First-principles data

With r2SCAN+rVV10, we obtain for a C atom (in a molecule with no bond to the surface; bonded to H and 2 C; one of 5 alike) of intact adsorbed aniline on (101)-oriented α-cristobalite SiO₂ with a single-silanol surface concentration of 4.9 × 10¹⁴ cm⁻² (surface concentration Γ = 0.61 nm⁻²) a bond length C-H of 1.08 Å, a bond length C-C of 1.39 Å and a height above the adsorbate-free surface's top heavy atom of 1.5 Å.

Calculations on a C atom (bonded to H and 2 C; one of 3 alike) of intact adsorbed pyridine on amorphous HfO₂ surface at a coverage of 6.7 F atoms per nm² (surface concentration Γ = 0.84 nm⁻²) with r2SCAN+rVV10 (remark: one small patch, and a learned potential made the glass; the surface is metastable, as it has a lower form) yield a bond length C-H of 1.08 Å, a bond length C-C of 1.39 Å and a height above the adsorbate-free surface's top heavy atom of -0.5 Å.